rev-vdW-DF2 run on CH3C(C)C(CH3)CHO* + O* → CH3C(C)C(CH3)CO* + OH* step on the (10-15) surface of Ru finished: C-H distance in the transition state (breaking bond) = 1.36 Å, H-O distance in the transition state (forming bond) = 1.25 Å, magnitude of the transition state's imaginary frequency (rigid slab) = 1383 cm-1, net Bader charge on the adsorbate in the transition state = -1.70 e, zero-point correction to the forward barrier = -0.11 eV